DFT results

r2SCAN+rVV10 predicts that acetylacetone (enol) adsorbed on chlorinated rutile TiO2(110), with 2.6 terminal Cl and 2.6 bridging Cl per nm² (molecular adsorbate, areal density 0.87 nm⁻²) (remark: not checked against measurements; depends on the slab's thickness) has an E_ad (negative values indicate attraction to the surface) of -1.60 eV. r2SCAN-D4//ωB97X-D3(BJ) gives gaseous Zr(CH2SiMe3)Cl3 (name: trichloro(trimethylsilylmethyl)zirconium) (remark: not checked against measurements) a vertical ionisation energy (VIE) of 9.25 eV, an adiabatic IP (cation undergoes rearrangement) of 8.65 eV, a vertical electron affinity EA_v of 0.56 eV, an adiabatic electron affinity (AEA) of 1.19 eV and an anion VDE of 1.75 eV. HSE06 gives F on As's site in zinc-blende GaAs [F-43m] (charge +2, F relaxed off the site) a distance r(F–Ga) to the 2 nearest Ga atoms adjacent to F or to its site before relaxation of 2.05 angstrom, a F–Ga stretching force constant for the 2 nearest Ga atoms among the neighbors of F and of its initial site of 1.4 eV/Å², a F···Ga contact distance for the 3rd to 4th closest of the Ga atoms adjacent to F or to its site before relaxation of 3.49 angstrom and a F–Ga stretching force constant for the 3rd to 4th nearest Ga among the neighbors of F and of its initial site of -0.4 eV/Å². detailed balance with unit sticking on RPBE//rev-vdW-DF2 predicts that adsorbed CH3F on ε-TaN(10-11) (N termination) (remark: the same calculation in rev-vdW-DF2 missed its lab check on binding energies) has a log10 of the rate constant for desorption in s⁻¹ at 200 °C of 12.9, a log10 of the rate constant for desorption in s⁻¹ at 300 °C of 13.2 and a log10 of the rate constant for desorption in s⁻¹ at 400 °C of 13.4.